r2SCAN meta-GGA predicts that Cu-for-Al substitution at the Σ9 (221)[1-10] STGB of CsCl-type NiAl (Al-site substitution, d = 2.3 Å from the GB plane, GB area per solute 0.74 nm²) (remark: not checked against measurements) has a segregation energy E<sub>seg</sub> (zero: solute substituting in bulk NiAl, negative: bound) of -0.12 eV.